corundum (Al2O3), F substitutional on O, charge 0, spin 1/2, about C2 symmetry, nucleus: Al with 6 O at 1.86 to 1.99 Å, 3.51 Å from the atom with the most spin, mean of 2 alike by DD-PBE0 on HSE06 geometries (remark: this charge is never the stable one) → quadrupole coupling eQVzz/h of ²⁷Al 2.09 MHz, net spin on the atom (in its Voronoi cell) 0.003 electrons
w-AlN, complex formed by a C substitutional on N and a N-site vacancy, charge -1, spin 1/2, about Cs symmetry, nucleus: Al with 3 N at 1.90 to 1.95 Å, with the most spin, mean of 2 alike by HSE → quadrupole coupling eQVzz/h of ²⁷Al 6.02 MHz, field-gradient asymmetry η 0.18, net spin on the atom (in its Voronoi cell) 0.166 electrons, net s spin on the atom (in its PAW sphere) 0.018 electrons, net p spin on the atom (in its PAW sphere) 0.031 electrons, net d spin on the atom (in its PAW sphere) 0.011 electrons